When ZyALD (CpZr(NMe2)3) on clean Pd(111) (undissociated, 0.95 molecules/nm²) is calculated with r2SCAN+rVV10, the d_min(N_ads-Pd_surf) is 2.15 Å, the largest change in Zr-N bond length on adsorption is 0.133 Å, the largest change in Zr-C bond length on adsorption is 0.083 Å and the largest change in C-N bond length on adsorption is 0.022 Å.